DFT results

We ran r2SCAN on IrHf2 (I4/mmm, No. 139) and found that its electronic density of states near the Fermi level (within about 0.2 eV) is 0.549 states/eV per atom, its average vF is 4.370 10⁵ m/s, its ħω_p (directional average) is 4.098 eV, its intraband plasma energy for polarisation parallel to the basal plane is 3.867 eV, its c-axis Drude plasma frequency is 4.524 eV and its directionally averaged resistivity–mean free path product is 14.98 10⁻¹⁶ Ω m².

We ran HSE12s on W5Cu (P4/mmm) (on the lattice of Nb5Cu) and found that its electronic density of states near the Fermi level (within about 0.2 eV) is 0.486 states/eV per atom.

When ReNbSeTe3 (P3m1, No. 156) is calculated with MS2, the electronic density of states near the Fermi level (within about 0.2 eV) is 0.775 states/eV per atom.

When ordered Ge0.5Si3.5C (R3m, No. 160) (-3% biaxial strain in the (0001) plane) is calculated with PBEsol, the electronic density of states near the Fermi level (within about 0.2 eV) is 0.184 states/eV per atom, the energy difference ΔE with respect to the unstrained lattice is 15.11 meV/atom and the half-trace of the in-plane stress tensor (compression negative) is -4.625 GPa.